First-principles data

## single O atom inserted into amorphous Ru80P20, 1.99, 2.02, 2.03 and 2.08 Å from four nearby ruthenium atoms, at one cell's lowest-energy site
r²SCAN results
remark: a learned potential made the glass
oxygen vibrational wavenumber in the fixed host (lowest of three modes): 425 cm^-1
O vibrational frequency (host atoms fixed, middle of three modes): 462 cm^-1
O vib. freq. (highest of 3, fixed host): 548 cm^-1